We ran ωB97M-V//ωB97X-D3(BJ) on the gas-phase dissociation ZrO⁻ → Zr⁻ + O (remark: not checked against measurements; an atom's spin-orbit lowering may be too small) and found that its energy change on dissociation at 0 K is 8.43 eV.